Calculated properties

Within rigid-ion Morse (force field), ordered Ba0.5Sr0.5TiO3 (space group P4/mmm, tetragonal) (superlattice with 1/1 periodicity) is found to have an atomic volume of 12.4 Å³ per atom.
Cu2MnSnSe2S2 (space group P-421m) (2 + 2 superlattice) was studied in PET-OMat-S (machine-learned potential), where its bulk modulus K equals 59 GPa.
Within PBEsol, ordered ZrTa0.5Nb0.5CN (space group Pm, monoclinic) (superlattice with 1/1 periodicity) is found to have a mass density of 9.205 g/cm3, a mean nearest-neighbour distance of 2.224 Å, a unit cell dimension a of 5.515 Å, a b of 3.184 Å, a unit cell dimension c of 5.535 Å and a conventional unit-cell parameter β of 109.4 degrees.
Within PBE, PdRuFe4 (space group Cmmm, orthorhombic) (superlattice with 1/1 periodicity) is found to have a net spin moment of 1.88 μB/atom.
Within PBE, ordered Al0.5Ga0.5N (space group Pmn2_1, orthorhombic) (superlattice with 4/4 periodicity) is found to have an average distance from Ga to its 4 nearest neighbors of 1.960 Å.
MnFeCo2 (space group Immm, orthorhombic) was studied in PBEsol, where its near-Fermi-level density of states (DOS, window half-width ≈ 0.4 eV) equals 1.112 states/eV per atom, its spin polarisation in the vicinity of the Fermi level equals -9.55 % and its maximum atom-resolved spin moment equals 2.659 Bohr magnetons.
TiTaMo2 (space group C2/m, monoclinic) was studied in LDA+SOC (remark: doubtful: it includes the strain energy of another functional's geometry), where its E_form equals -0.07 eV atom⁻¹.
An atomically thin sheet of WTe2 (bilayer, 0° twist, Te atop W) was studied in rev-vdW-DF2 (remark: doubtful), where its binding energy per unit area between the two layers equals 0.310 J m⁻².
Within SevenNet-l3i5+D3(BJ) (machine-learned potential), RbAgY2F8 (space group P2/m, monoclinic) (superlattice with 1/1 periodicity) is found to have an atomic volume of 16.1 Å³ per atom.
Within GLLB-SC, BaCdAsF (space group P4/nmm) is found to have a calculated band gap of 1.67 eV.
An atomically thin sheet of SnS2 (bilayer, 0° twist, S over deeper-lying S) was studied in HSE06, where its E_vac − E_CBM equals 5.00 eV.
LaYRh2As2 (space group Imm2, orthorhombic) (superlattice with 1/1 periodicity) was studied in PBEsol, where its E_form equals -1.11 eV atom⁻¹.
Within LDA, an atomically thin sheet of InS is found to have an E_vac − E_CBM of 4.92 eV.
ordered Hf0.5Ti0.5NbSi4 (space group Amm2, orthorhombic) was studied in LDA, where its near-Fermi-level density of states (DOS, window half-width ≈ 0.4 eV) equals 0.409 states/eV per atom.
A sheet of CoTe2 (two layers, parallel, Te over Co) was studied in rev-vdW-DF2, where its workfunction equals 5.07 eV.
Within AM05, WN (space group P6_3/mmc, hexagonal) is found to have a near-Fermi-level density of states (DOS, window half-width ≈ 0.4 eV) of 0.425 states/eV per atom.
Y3SiGeF (space group Pmm2, orthorhombic) (superlattice with 1/1 periodicity) was studied in PBE, where its E_form equals -1.27 eV atom⁻¹.
ordered In0.5Al0.5Sb0.25As0.25P0.5 (space group Pmm2, orthorhombic) (superlattice with 1/1 periodicity) was studied in PBEsol, where its E_form equals -0.26 eV atom⁻¹.
A sheet of InTe was studied in PBE+D3(BJ), where its unit cell dimension a equals 4.305 Å, its mean nearest-neighbour distance equals 2.823 Å and its vertical distance between the top and bottom atoms equals 5.612 Å.
Within PBE+D3(BJ), an atomically thin sheet of CuI is found to have a calculated min. direct gap of 2.083 eV.
Lu2Au2SnGe (space group P3m1) (1 + 1 superlattice) was studied in optB88-vdW, where its atomic volume equals 21.9 Å³ per atom.
CaMgCd2Cl8 (space group P2_1/m, monoclinic) (superlattice with 2/2 periodicity) was studied in SevenNet-0+D3(BJ) (machine-learned potential), where its E_form equals -1.78 eV atom⁻¹.
Al3SbAs2 (space group P3m1, trigonal) was studied in PET-OMAD-S (machine-learned potential), where its Hill shear modulus equals 32.62 GPa, its modulus of elasticity (Hill average) equals 82.97 GPa, its elastic tensor component C11 equals 107.6 GPa, its elastic tensor component C12 equals 38.31 GPa, its elastic tensor component C13 equals 32.98 GPa and its elastic tensor component C33 equals 121.4 GPa.
Within MEAM (force field), Fe2Co4MnNi (space group P4/mmm) (1 + 1 superlattice) is found to have an atomic volume of 11.3 Å³ per atom.